DFT results

Q: What does r²SCAN give for Sn in Si(001) at +4% strain under Br at Δμ = −0.4 eV?
A: The surface energy γ is 0.692 J/m^2, the clearing chemical potential is -1.12 eV, the distance to the nearest phase boundary is 0.67 eV and the energy change upon segregation ΔE_seg is -0.156 eV.